Computed values

## Na2ReCl6 (space group R-3, rhombohedral)
r2SCAN+rVV10 results
C11: 38.5 GPa
C12: 13.2 GPa
C13: 7.2 GPa
C33: 20.2 GPa
C44: 7.5 GPa
C14: 0.4 GPa

## Ba2PtH6 (space group Cmce, orthorhombic)
r²SCAN results
C44: 29.1 GPa
C55: 24.3 GPa
C66: 24.2 GPa

## CaFeIrSi2 (space group I-4m2, tetragonal)
r²SCAN results
C11: 215 GPa
C12: 67.5 GPa
C13: 92.5 GPa
C33: 172 GPa
C44: 80.8 GPa
C66: 79.9 GPa

## LaAu5S4 (space group P-1, triclinic)
r²SCAN results
C11: 46.0 GPa
C12: 25.7 GPa
C13: 26.9 GPa
C22: 46.1 GPa
C23: 37.7 GPa
C33: 82.3 GPa

## Sc2Ni2BiSb (space group Pm)
r²SCAN results
C11: 194 GPa
C12: 65.6 GPa
C13: 57.4 GPa
C22: 195 GPa
C23: 57.6 GPa
C33: 202 GPa

## CdI2-type TiCl2
r2SCAN+U+rVV10 results
C11: 57.0 GPa
C12: 14.9 GPa
C13: 10.3 GPa
C33: 25.5 GPa
C44: 7.1 GPa
C14: -3.4 GPa

## MnC4H4O4·4H2O (space group P-1, triclinic)
r2SCAN+U+rVV10 results
C44: 15.4 GPa
C55: 16.3 GPa
C66: 15.5 GPa
C14: -9.4 GPa
C15: -11.8 GPa
C16: 14.8 GPa

## LaAgO3 (space group Pbcm)
r²SCAN results
C44: 53.9 GPa
C55: 37.3 GPa
C66: 50.3 GPa

## YCuBN (space group P4/nmm, tetragonal)
r²SCAN results
C11: 263 GPa
C12: 139 GPa
C13: 92.2 GPa
C33: 365 GPa
C44: 108 GPa
C66: 128 GPa

## Ca2AgZn (space group Amm2)
r²SCAN results
C44: 15.5 GPa
C55: 18.2 GPa
C66: 23.4 GPa

## Sr5Ag2N (space group Fmmm, orthorhombic)
r2SCAN+rVV10 results
remark: elastically unstable
C11: 61.7 GPa
C12: 17.5 GPa
C13: 18.1 GPa
C22: 24.4 GPa
C23: 6.7 GPa
C33: 55.7 GPa

## RhIrCuGe (space group F-43m, cubic)
r²SCAN results
C11: 330 GPa
C12: 202 GPa
C44: 95.4 GPa

## Ag3FeV2O8 (space group C2/c)
r2SCAN+U results
C46: 1.7 GPa

## C20H26MnN4O12S2 (space group P-1, triclinic)
r2SCAN+rVV10 results
C24: -2.3 GPa
C25: -5.5 GPa
C26: 1.4 GPa
C34: -13.9 GPa
C35: -5.0 GPa
C36: 8.5 GPa

## C16H12CdN2O8 (space group P2/c, monoclinic)
r2SCAN+rVV10 results
C11: 37.9 GPa
C12: 29.8 GPa
C13: 15.3 GPa
C22: 63.9 GPa
C23: 12.1 GPa
C33: 13.8 GPa

## Ba2YGaO5 (space group P2_1/c, monoclinic)
r²SCAN results
C46: 0.9 GPa

## Ag2InAlSe4 (space group I-4)
r2SCAN+rVV10 results
C16: 0.7 GPa

## Zr3Rh2Cu (space group Cmmm, orthorhombic)
r²SCAN results
C44: 44.4 GPa
C55: 51.0 GPa
C66: 28.9 GPa

## Y2Pd2Al (space group C2/c, monoclinic)
r²SCAN results
C11: 148 GPa
C12: 78.2 GPa
C13: 72.1 GPa
C22: 133 GPa
C23: 82.4 GPa
C33: 132 GPa

## La2ZnSi (space group P2_1/m, monoclinic)
r²SCAN results
C46: 9.8 GPa

## Na6Sn2S7 (space group C2/c, monoclinic)
r²SCAN results
C44: 13.5 GPa
C55: 15.2 GPa
C66: 7.1 GPa
C15: -3.6 GPa
C25: -2.3 GPa
C35: 1.1 GPa

## Sr5MgZn2 (space group I4/mcm, tetragonal)
r²SCAN results
C11: 27.7 GPa
C12: 17.3 GPa
C13: 15.9 GPa
C33: 21.4 GPa
C44: 9.5 GPa
C66: 4.6 GPa

## SrFeF5 (space group C2/c, monoclinic)
r2SCAN+U results
C46: -12.2 GPa

## Zr2Nb3Ga4 (space group P2_1/c, monoclinic)
r²SCAN results
C11: 267 GPa
C12: 102 GPa
C13: 78.0 GPa
C22: 270 GPa
C23: 85.8 GPa
C33: 284 GPa